HSE06 ΔSCF on r²SCAN+rVV10 geometries predicts that a surface In atom (bonded to 5 O, and to Cl of the adsorbate; 1.6 Å below the adsorbate-free surface's top heavy atom) beside reacted HCl (split into Cl (on In) and H (on O)) on fluorinated bixbyite In2O3(111), with 3.4 bridging F per nm² (coverage 0.56 per nm²) (remark: its lab check passed, but had no case like this; other products may be lower) has a core-level In 3d5/2 binding-energy shift (relative to the substrate's own line) of 0.95 eV. HSE06 ΔSCF on r²SCAN+rVV10 geometries predicts that an In atom (in C2H6In; bonded to 2 C, and to 2 O of the surface) of the adsorbed product of the step O-H* + InMe3 → O-InMe2* + CH4 on hydroxylated wurtzite ZnO(10-10), with 3.0 terminal OH, 3.0 bridging OH and 3.0 H2O per nm² (coverage 0.75 per nm²) (remark: not checked against measurements; the product may have lower forms) has a core-level In 3d5/2 binding-energy shift (relative to In bonded to 3 C in gaseous InMe3) of -1.01 eV.